At the PBEsol level, VAu3 [I4/mmm] (remark: not the ground state) shows a single-crystal elastic constant C12 of 142.7 GPa, a single-crystal elastic constant C13 of 149.8 GPa, a single-crystal elastic constant C33 of 196.9 GPa, a single-crystal elastic constant C44 of 73.86 GPa, a maximum local spin moment of 2.015 μ_B and a Poisson's ratio (Hill) of 0.374.

At the PBEsol level, KPrS2 [R-3m] shows a single-crystal elastic constant C12 of 23.41 GPa, a single-crystal elastic constant C13 of 24.14 GPa, a single-crystal elastic constant C33 of 62.87 GPa, a single-crystal elastic constant C44 of 24.20 GPa, a maximum local spin moment of 1.977 μ_B and a Poisson's ratio (Hill) of 0.247.

At the PBEsol level, HfMnPt2 [P4/mmm] shows a single-crystal elastic constant C12 of 168.0 GPa, a single-crystal elastic constant C13 of 161.5 GPa, a single-crystal elastic constant C33 of 376.9 GPa, a single-crystal elastic constant C44 of 128.8 GPa, a maximum local spin moment of 2.927 μ_B and an E_MAE (easy axis > 0) of 0.458 meV per atom.

At the PBEsol level, cobalt(III) fluoride [Pm-3m] shows a single-crystal elastic constant C12 of 22.32 GPa, a single-crystal elastic constant C44 of 30.24 GPa, a maximum local spin moment of 2.515 μ_B, a Poisson's ratio (Hill) of 0.262, a longitudinal sound velocity v_l (polycrystalline) of 6.495 km/s and an aggregate shear-wave velocity V_S of 3.686 km/s. Experimentally, CoF3 (R-3c) has an ordered moment of 4.4 μB (for Co, 4.2 K).